DFT results

r²SCAN predicts that BaCo2Ga3 (Cmcm) has a partial DOS of Ba 5d states at EF per eV and Ba atom of 0.44, a partial DOS of Co 3d states at EF per eV and Co atom of 0.78, a partial DOS of Ga 4s states at EF per eV and Ga atom of 0.022 and a partial DOS of Ga 4p states at EF per eV and Ga atom of 0.28.
r²SCAN predicts that NbW3Fe8 (P3m1, no. 156) has a partial DOS of Nb 4d states at EF per eV and Nb atom of 0.68, a partial DOS of W 5d states at EF per eV and W atom of 0.59 and a partial DOS of Fe 3d states at EF per eV and Fe atom of 0.46.
r²SCAN predicts that LiIrIn2 (Fm-3m) has a partial DOS of Ir 5d states at EF per eV and Ir atom of 0.52, a partial DOS of In 5s states at EF per eV and In atom of 0.036 and a partial DOS of In 5p states at EF per eV and In atom of 0.34.
r²SCAN gives Y2Rh2Ir3B4 (Fmmm, no. 69) a partial DOS of Y 4d states at EF per eV and Y atom of 0.70, a partial DOS of Rh 4d states at EF per eV and Rh atom of 0.20, a partial DOS of Ir 5d states at EF per eV and Ir atom of 0.25 and a partial DOS of B 2p states at EF per eV and B atom of 0.15.
r²SCAN predicts that Mg3HfCu8 (P3m1, no. 156) has a partial DOS of Hf 5d states at EF per eV and Hf atom of 1.31 and a partial DOS of Cu 3d states at EF per eV and Cu atom of 0.12.
r²SCAN gives MnZn15 (P-6m2, no. 187) a partial DOS of Mn 3d states at EF per eV and Mn atom of 0.63 and a partial DOS of Zn 3d states at EF per eV and Zn atom of 0.006.
r²SCAN gives YSc2S4 (Cmcm, no. 63) a partial DOS of Y 4d states at EF per eV and Y atom of 0.32, a partial DOS of Sc 3d states at EF per eV and Sc atom of 1.05 and a partial DOS of S 3p states at EF per eV and S atom of 0.054.
r²SCAN gives Sr2Pd3ZnAs4 (P-4m2, no. 115) a partial DOS of Sr 4d states at EF per eV and Sr atom of 0.15, a partial DOS of Pd 4d states at EF per eV and Pd atom of 0.26, a partial DOS of Zn 3d states at EF per eV and Zn atom of 0.009, a partial DOS of As 4s states at EF per eV and As atom of 0.026 and a partial DOS of As 4p states at EF per eV and As atom of 0.33.